Computed values

| Formula | Case | Method | Remark | Zn 2p3/2 binding energy (referenced to the vacuum level of the adsorbate-free surface, calibrated to one measured line) [eV] |
|---|---|---|---|---|
| pristine wurtzite ZnO(10-10) | surface Zn atom (bonded to 3 O, and to Si of the adsorbate; 0.3 Å above the adsorbate-free surface's top heavy atom) beside the adsorbed product of the step Si2Cl6 → SiCl3* + SiCl3* (SiCl3 = trichlorosilyl), adsorbate coverage of 0.75 per nm² | HSE06 ΔSCF on r²SCAN+rVV10 geometries | its lab check passed, but had no case like this; its calibration, in a metal, may not carry over; the product may have lower forms | 1026.95 |